DFT results

Task: estimate the DD-r2SCANH result for monoclinic vanadium pentoxide [C2/m].
Answer: calculated energy gap 4.10 eV
Measurements on V2O5 (Pmmn) find a band gap of 2.3 eV.